{"compound": "gas-phase ion-pair dissociation e⁻ + SiH3(CF3) → SiH2(CF3)⁺ (rearranged) + H⁻ + e⁻", "method": "CCSD(T)//ωB97X-D3(BJ)", "remark": "not checked against measurements", "thermochemical threshold energy at 0 K [eV]": 9.89}
{"compound": "the gas-phase reaction Sb(CF3)Cl2 → SbCl2 + CF3", "method": "a collision-limit estimate on ωB97M-V//PBE0-D3(BJ)", "remark": "not checked against measurements", "log10 of an upper bound on the high-pressure rate constant in s⁻¹ (200 °C)": -5.5, "log10 of an upper bound on the high-pressure rate constant in s⁻¹ (300 °C)": -1.2, "log10 of an upper bound on the high-pressure rate constant in s⁻¹ (400 °C)": 1.8}